Calculated properties

According to r2SCAN+rVV10, BaCaMnTe3 (Cmcm) (remark: has imaginary modes) has a most imaginary phonon frequency of -11 cm-1, a highest phonon frequency of 225 cm-1 and a highest longitudinal phonon frequency at gamma of 225 cm-1.
According to r²SCAN, silver hexafluoroarsenate(V) (AgAsF6) (No. 225) (remark: has imaginary modes) has a most imaginary phonon frequency of -44 cm-1, a highest phonon frequency of 714 cm-1 and a highest longitudinal phonon frequency at gamma of 714 cm-1.
At the r²SCAN level, La2ZrN2S2 (I4/mmm) (remark: has imaginary modes) shows a most imaginary phonon frequency of -183 cm-1, a highest phonon frequency of 832 cm-1 and a highest longitudinal phonon frequency at gamma of 655 cm-1.
According to r2SCAN+rVV10, Y4Te3Se2S2 (No. 12) (remark: has imaginary modes) has a most imaginary phonon frequency of -8 cm-1, a highest phonon frequency of 316 cm-1 and a highest longitudinal phonon frequency at gamma of 316 cm-1.
According to r2SCAN+rVV10, CaCu2F12 (No. 115) (remark: has imaginary modes) has a most imaginary phonon frequency of -47 cm-1, a highest phonon frequency of 702 cm-1 and a highest longitudinal phonon frequency at gamma of 702 cm-1.
At the r²SCAN level, Ag2GeO2F2 (C2/m) (remark: has imaginary modes) shows a most imaginary phonon frequency of -51 cm-1 and a highest phonon frequency of 654 cm-1.
According to r2SCAN+U, GaV3O8 (Cm) (remark: has imaginary modes) has a most imaginary phonon frequency of -40 cm-1, a highest phonon frequency of 994 cm-1 and a highest longitudinal phonon frequency at gamma of 986 cm-1.
At the r²SCAN level, monoclinic indium vanadate (No. 12) (remark: has imaginary modes) shows a most imaginary phonon frequency of -49 cm-1, a highest phonon frequency of 1054 cm-1 and a highest longitudinal phonon frequency at gamma of 1054 cm-1.
At the r²SCAN level, Rb3TlF6 (No. 139) (remark: has imaginary modes) shows a most imaginary phonon frequency of -118 cm-1 and a highest phonon frequency of 493 cm-1.
At the r²SCAN level, CaIrO3 (P6322) (remark: has imaginary modes) shows a most imaginary phonon frequency of -46 cm-1.
At the r²SCAN level, Sc3SnO (Pm-3m) (remark: has imaginary modes) shows a most imaginary phonon frequency of -95 cm-1 and a highest phonon frequency of 435 cm-1.
At the r2SCAN+rVV10 level, VPS4 (No. 12) (remark: has imaginary modes) shows a most imaginary phonon frequency of -126 cm-1, a highest phonon frequency of 598 cm-1 and a highest longitudinal phonon frequency at gamma of 598 cm-1.
At the r2SCAN+rVV10 level, Sb4O5Br2 (No. 14) (remark: has imaginary modes) shows a most imaginary phonon frequency of -17 cm-1, a highest phonon frequency of 864 cm-1 and a highest longitudinal phonon frequency at gamma of 864 cm-1.
According to r2SCAN+U, ZnIn2CrF6 (No. 139) (remark: has imaginary modes) has a most imaginary phonon frequency of -57 cm-1, a highest phonon frequency of 523 cm-1 and a highest longitudinal phonon frequency at gamma of 504 cm-1.
According to r2SCAN+U, Sr3FeTiO7 (No. 107) (remark: has imaginary modes) has a most imaginary phonon frequency of -416 cm-1.
According to r²SCAN, AuIr(SO4)2 (No. 12) (remark: has imaginary modes) has a most imaginary phonon frequency of -114 cm-1 and a highest phonon frequency of 1244 cm-1.